{"compound": "amorphous WO3 with 4.1 OH per nm² (a model of tungsten's native oxide) versus amorphous Si3N4 with 4.3 NH2 and 4.3 NH per nm²", "system": "initial uptake of MoF6 with no inhibitor, precursor at 10 Pa", "method": "transition-state theory on rev-vdW-DF2//r2SCAN+rVV10 (no better than guessing on published processes)", "remark": "this method missed its lab check on sticking probabilities; first steps on ideal surfaces, not a film's selectivity; one patch of a glass that a learned potential made; the limits are for a further step that takes 1 s or no time; the slab has a lower form; this approach missed its lab check on selectivity; uptake on oxidised W may be too high", "lower-bound log₁₀ uptake-rate ratio, oxidised W/Si3N4, at 250 °C": -7.9, "lower-bound log₁₀ uptake-rate ratio, oxidised W/Si3N4, at 400 °C": -5.9, "lower-bound log₁₀ uptake-rate ratio, oxidised W/Si3N4, at 550 °C": -4.6, "upper limit of the base-10 logarithm of the uptake rate on oxidised tungsten relative to Si3N4 at 250 °C": 2.0, "upper limit of the base-10 logarithm of the uptake rate on oxidised tungsten relative to Si3N4 at 400 °C": 2.1, "upper limit of the base-10 logarithm of the uptake rate on oxidised tungsten relative to Si3N4 at 550 °C": 2.1}